Calculated properties

According to MACE-MPA-0+D3(BJ) (machine-learned potential), K4PtNiH4 [P4/mmm, tetragonal] has a formation energy of -0.19 eV per atom. According to DFT-PBE, CrCuAs [P-62m, hexagonal] (remark: not the ground state) has a formation energy of 0.09 eV per atom. According to DFT-PBE, NaK3S2 [Fd-3m, cubic] (remark: doubtful: it includes the strain energy of another functional's geometry) has a formation energy of -1.00 eV per atom. At the DFT-PBE level, LaYSc2O6 [I-42m, tetragonal] (remark: doubtful: it includes the strain energy of another functional's geometry) shows a formation energy of -3.41 eV per atom. At the DFT (LDA) level, ilmenite-type LiTaO3 [R-3] (remark: doubtful: it includes the strain energy of another functional's geometry) shows a formation energy of -2.97 eV per atom. As measured, LiTaO3 (hexagonal, R3c) has a formation enthalpy of -1419.2 kJ/mol (298 K). According to PET-OMat-S+D3(BJ) (machine-learned potential), In2Al3B3N8 [Pm, monoclinic] has a formation energy of -0.76 eV per atom. According to DFT-PBEsol, W3Ti5Si6Ge2 [Pmm2, orthorhombic] has a formation energy of -0.38 eV per atom. According to MS2, LaYB4C4 [P4/m, tetragonal] (remark: doubtful: it includes the strain energy of another functional's geometry) has a formation energy of -0.48 eV per atom.